{"compound": "gaseous BMe3(thf)", "system": "name: trimethyl(tetrahydrofuran)boron", "method": "binary-encounter-Bethe (BEB) theory on Hartree-Fock orbitals with an ωB97M-V threshold", "remark": "this method missed its lab check", "peak total electron-impact ionisation cross-section [Å²]": 22.2}
{"compound": "AlH3(N(CH3)3) adsorbed on Rh(111) precovered with 1.9 acac per nm²", "system": "1.57 nm² cell, acac: acetylacetonate", "method": "RPBE//rev-vdW-DF2", "remark": "the same calculation in rev-vdW-DF2 missed its lab check on clean surfaces; it may split as it lands", "binding energy to the surface (negative if bound) [eV]": -2.06}
{"compound": "MgSiO3 with an amorphous structure", "system": "one H2O molecule, at one cell's bottleneck, in a ring of 2 Mg, 5 Si and 7 O atoms, centred 1.65 Å from the nearest atom of the undisturbed glass, closest contact H to O 1.65 Å, at the transition state", "method": "r2SCAN+rVV10", "remark": "a learned potential made the glass; for the intact gas, which may also react with the glass; a lower path may be missing", "net AIM charge on the molecule [e]": -0.06, "bond length (maximum over the molecule's bonds) [Å]": 1.009, "greatest distance moved by any atom of the glass [Å]": 0.80, "energy cost of deforming the glass [eV]": 1.40}
{"compound": "4H-silicon carbide", "system": "Ga_Si–C_Si center, 4H polytype, charge -1, Cs symmetry, local vibrational mode: the 3rd highest of 4, in a phonon gap", "method": "r2SCAN", "fraction of the mode's kinetic energy on one C atom 1.69 Å from the defect C (largest among 3 such atoms)": 0.31, "fraction of the mode's kinetic energy on one C atom 1.69 Å from the defect C (2nd largest among 3 such atoms)": 0.22, "proportion of the vibrational mode's kinetic energy localised on the carbon of the defect": 0.11, "3rd largest fractional contribution to the kinetic energy of the mode among the 3 carbon atoms 1.69 Å from the defect's carbon atom": 0.06, "fraction of the mode's kinetic energy on one C atom 1.62 Å from the defect C atom": 0.03, "mode KE fraction on one nearby C": 0.02}
{"compound": "Ga7AlAs8", "space_group": "F-43m", "system": "Fe on Ga's site, an ordered alloy, on the 24g site with 4 As neighbours at a mean 2.46 Å, in the growth that favours it most, with chemical potentials relative to the elements of -0.04 eV for Fe and -0.73 eV for Ga", "method": "r2SCAN with HSE06 band edges", "remark": "the defect may not keep this charge in a larger cell; not checked against measurements", "formation energy E_f of the defect with charge +1 for a Fermi level at the top of the valence band [eV]": 1.47}
{"compound": "hydroxylated (-111) face of monoclinic-phase HfO2 bearing 2.3 terminal and 2.3 bridging OH groups per square nanometer", "system": "surface Hf atom (bonded to 6 O, and to N of the adsorbate; 1.5 Å below the adsorbate-free surface's top heavy atom) beside the adsorbed product of the step O-H* + SiH2(NEt2)2 → O-SiH2(NEt2)* + HNEt2, at a coverage of 0.76/nm²", "method": "PBEsol ΔSCF on r2SCAN+rVV10 geometries", "remark": "its lab check passed, but had no case like this; its calibration, in a metal, may not carry over; the product may have lower forms; less sure for a transition metal in a compound", "Hf 4f7/2 core-level binding energy (CLBE, from the surface's pre-adsorption vacuum level, aligned to one measured peak) [eV]": 21.15}
{"compound": "an O vacancy in amorphous Ga-Zn oxide (Ga:Zn = 5:1)", "system": "174-atom sample no. 4", "method": "DD-PBE0", "remark": "a learned potential made the glass; not checked against measurements; corrected for the glass's own relaxation", "long-range migration barrier from the lowest-energy site, charge state +2 [eV]": 1.71}
{"compound": "OH-terminated a-InGaZnO4, reconstructed, then dosed with HF at 5.2 nm⁻²", "system": "recoil ejection of F from the surface, PKA: F with 1 F–Zn bond to the surface, depth from topmost atom: 0.69 Å, E_PKA = 6.383 eV, direction: outward normal, cell: 1.16 nm², temperature: 0 K, one trajectory", "method": "r2SCAN molecular dynamics", "remark": "the fragment may still share charge with the slab where its flight was stopped; a learned potential made the glass", "restoring force on F at 6.78 fs [eV/Å]": 1.35, "restoring force on F at 13.95 fs [eV/Å]": 1.39, "restoring force on F at 20.32 fs [eV/Å]": 1.22, "restoring force on F at 28.45 fs [eV/Å]": 1.41, "restoring force on F at 37.25 fs [eV/Å]": 1.46, "restoring force on F at 46.25 fs [eV/Å]": 1.07}
{"compound": "Ge solute at the Cu(111)∥BLG coincidence-lattice interface", "system": "solute density one per 0.66 nm², 12:13 coincidence cell, 16.1° rotation, graphene strained by -1.5% and -1.5%", "method": "r2SCAN+rVV10", "remark": "not checked against measurements; an idealized interface, with no sites tried inside the graphene", "segregation energy at the preferred site with respect to the substitutional position in bulk Cu (negative = exothermic) [eV]": -0.74}
{"compound": "Al3O3N with an amorphous structure", "system": "reaction Al-O + HBr → Al-Br + H-O of one molecule with one Al-O bond, for one typical Al–O bond of length 1.84 Å, Al bound to 4 O and 1 N, departing O bound to 3 Al, Al–O–Al angles of 95° and 122° to this bond", "method": "r2SCAN on r2SCAN+rVV10 geometries", "remark": "barely checked against measurements; a learned potential made the glass; other bonds change too; probably about 0.2 eV too low, to judge by coupled cluster on molecules; the search is unsure in glasses with a metal; the attacked bond doesn't fully break", "transition state energy E_TS (referenced to the free gas and pristine glass) [eV]": 4.73, "energy barrier relative to the most stable pre-reaction complex at the bond [eV]": 0.45}
{"compound": "germanium (Ge)", "system": "Si_Ge–S_Ge center, at the measured lattice, charge +1, spin 1/2, about Cs symmetry, nucleus: Ge with 4 Ge at 2.44 to 2.45 Å, 3.92 Å from the atom with the most spin", "method": "DD-PBE0 on HSE06 geometries", "remark": "the isotropic part lacks core polarization", "isotropic ⁷³Ge hyperfine constant [MHz]": -17.6, "⁷³Ge anisotropic hf coupling A_aniso (A∥ = A_iso + 2A_aniso) [MHz]": -1.42}
{"compound": "gaseous CoCp(NCMe)⁺", "system": "rearranged, cation of: (acetonitrile)(cyclopentadienyl)cobalt", "method": "ωB97M-V//ωB97X-D3(BJ)", "ground-state 2S + 1 value": 4}
{"compound": "sinoite (disilicon dinitride oxide)", "system": "N_O–B_Si center, charge -1, spin 1/2, about C1 symmetry, nucleus: N with 1 B at 1.51 Å and 1 Si at 1.69 Å, part of the defect and with the most spin", "method": "HSE06", "isotropic ¹⁴N hfcc [MHz]": 28.4, "dipolar hyperfine coupling T of ¹⁴N (A∥ = A_iso + 2T) [MHz]": 38.7, "¹⁴N quadrupole coupling constant e²qQ/h [MHz]": 5.30, "EFG asymmetry parameter η": 0.68, "Voronoi spin population of the atom [electrons]": 0.834, "s-projected spin magnetization within the atom's PAW sphere [electrons]": 0.021}
{"compound": "single gold adatom at the B-type step edge, with its triangular microfacet, on ruthenium (0001)", "method": "transition-state theory on r2SCAN+rVV10 with PBEsol's prefactor", "remark": "this method missed its lab check on barriers; the program warned about an electronic state; the slab's magnetism may be an artefact; only a scale, as the barrier is under 3 kT", "rate constant k(250 °C) per path for terrace hops [s⁻¹]": 7.2e+10, "rate constant k(400 °C) per path for terrace hops [s⁻¹]": 1.3e+11}
{"compound": "AlN(10-10), with one F on each top Al and one H on each top N, after replacing 2.2 N per nm² by 3 F each", "system": "0.93 nm² cell", "method": "HSE06//r2SCAN+rVV10", "remark": "a rebuilt layer, which a real surface needn't reach", "ΔE_vac vs. the unmodified surface (referenced to the potential deep in the slab) [eV]": 0.29}
{"compound": "baddeleyite (zirconia)", "system": "Ti_Zr–N_O center, charge +2, spin 1/2, on the O site with 3 Zr at a mean 2.09 Å, about C1 symmetry, nucleus: Zr with 7 O at 2.02 to 2.29 Å, 3.07 Å from the atom with the most spin", "method": "DD-PBE0 on HSE06 geometries", "Voronoi spin population of the atom [electrons]": 0.012}
{"compound": "V_O+H complex in a-InMgO with In:Mg = 5:1", "system": "mean across sites", "method": "DD-PBE0 + transition-state theory with r2SCAN prefactors", "remark": "a learned potential made the glass; not checked against measurements; in r2SCAN it would probably ionise first at some sites", "base-10 logarithm of the transition-state-theory rate (per second) of the lowest-barrier H hop between metal neighbors, q = +1, 100 °C": -3.9, "base-10 logarithm of the transition-state-theory rate (per second) of the lowest-barrier H hop between metal neighbors, q = +1, 250 °C": 0.9, "base-10 logarithm of the transition-state-theory rate (per second) of the lowest-barrier H hop between metal neighbors, q = +1, 400 °C": 3.5}
{"compound": "glassy Ga2O3", "system": "O atom (bonded to 3 Ga; 2.58 Å from the defect) at an O vacancy (charge +2; the missing O was bonded to 3 Ga; nearest metals Ga at 1.6 Å, Ga at 2.1 Å, Ga at 2.2 Å, Ga at 3.1 Å and Ga at 3.3 Å)", "method": "r2SCAN", "remark": "such values missed their lab check; a learned potential made the glass; includes a lasting rearrangement of the glass", "electric quadrupole coupling constant C_Q of the O-17 nucleus [MHz]": 5.23, "EFG asymmetry parameter η": 0.21}
{"compound": "OH-terminated α-cristobalite SiO2(101) with 4.9 single Si-OH groups per nm²", "system": "band of the O-H stretch of weakly hydrogen-bonded OH bonded to Si (the higher in wavenumber of 2 such; one mode per cell) at the reacting site after the step O-Ru(C5H5)* + H2O + H2O → O-Ru(OH)* + CpH + H2O (earlier: RuCp2 binds at O-H and loses Cp as CpH), in-plane cell area of 1.6 nm²", "method": "PBEsol", "remark": "the product may have lower forms", "average bond length for the stretching mode [Å]": 0.982}
{"compound": "the reaction N2* → 2 N* on Ir(211) precovered with 9.1 NH per nm²", "system": "1.09 nm² cell", "method": "harmonic transition-state theory on RPBE//rev-vdW-DF2", "remark": "the layer rearranges into a higher form than its reference, and a lower one may exist; the barrier may be too high, as the path starts above the reactants' lowest state; the reactant is unbound in this method, so this means little", "log10 of the rate constant of the forward reaction in s⁻¹ at 200 °C": -20.3, "log10 of the rate constant of the forward reaction in s⁻¹ at 300 °C": -14.7, "log10 of the rate constant of the forward reaction in s⁻¹ at 400 °C": -10.8}
{"compound": "the gas-phase ligand exchange WOF4 + AlI3 → WOF3I + AlFI2", "method": "CCSD(T)//ωB97X-D3(BJ)", "remark": "not checked against measurements", "H(products) − H(reactants) at 298 K [kJ/mol]": 0.6}
{"compound": "AlH(CH3)Cl* dissociation to AlH(CH3)* + Cl* on the RuAl(110) surface exposing both Al and Ru", "method": "harmonic transition-state theory on rev-vdW-DF2", "remark": "this method missed its lab check on barriers", "log10 of the rate constant of the forward reaction in s⁻¹ at 200 °C": 11.7, "log10 of the rate constant of the forward reaction in s⁻¹ at 300 °C": 11.9, "log10 of the rate constant of the forward reaction in s⁻¹ at 400 °C": 12.0, "log10(k_rev/s⁻¹) at 300 °C, per site at unit coverages": 10.4, "log10 γ at 300 °C, γ = reaction probability per gas-surface collision": 0.0}
{"compound": "In_4 cluster on the clean InP(110) surface", "system": "without surface reaction", "method": "HSE06+D3(BJ)//r2SCAN+rVV10", "remark": "the same calculation in r2SCAN+rVV10 missed its lab check; the heaped form may be barely stable, or a saddle; the flat form isn't level", "energy change on going from the flat-lying to the heaped or upright form [eV]": 1.04}
{"compound": "AlSb (F-43m) at a substitutional S doping level of 2.7×10²⁰ cm⁻³ (Sb-site dopant fraction x = 1.56%)", "system": "neutral dopants in a periodic supercell, lattice constants fixed at the undoped r2SCAN+rVV10 values, without SOC", "method": "r2SCAN", "remark": "not checked against measurements; its carriers are neither clearly free nor bound", "conduction valley offset ΔE_L from the band edge (undoped host) [eV]": 0.229, "energy of the zone-centre electron valley measured from the conduction-band edge, without doping [eV]": 0.626}